Q: What does r²SCAN give for CNNb$_{2}$ (No. 166)?
A: The shear modulus μ is 175 GPa and the Young's modulus E is 440 GPa.

Q: What does r²SCAN give for Cu$_{2}$LuS$_{4}$Sc (No. 156)?
A: The shear modulus μ is 40 GPa and the Young's modulus E is 104 GPa.

Task: estimate the r²SCAN result for C$_{6}$Cs$_{2}$K$_{4}$Pd$_{3}$ (No. 12).
Answer: shear modulus μ 15 GPa and Young's modulus E 39 GPa

Q: What does r²SCAN give for La$_{17}$O$_{48}$Sc$_{15}$ (No. 2)?
A: The shear modulus μ is 79 GPa and the Young's modulus E is 204 GPa.

Q: What does r²SCAN give for KP$_{2}$S$_{6}$Sb (No. 4)?
A: The shear modulus μ is 9 GPa and the Young's modulus E is 22 GPa.

Task: estimate the r²SCAN result for CrNi$_{2}$O$_{8}$W (No. 51).
Answer: shear modulus μ 49 GPa and Young's modulus E 123 GPa

Task: estimate the r2SCAN+U result for NiO$_{5}$Zn$_{4}$ (No. 1).
Answer: shear modulus μ 25 GPa and Young's modulus E 72 GPa

Task: estimate the r2SCAN+rVV10 result for the thallium rhenium technetium sulfide Tl2ReTcS4 (P1, #1).
Answer: shear modulus μ 12 GPa and Young's modulus E 31 GPa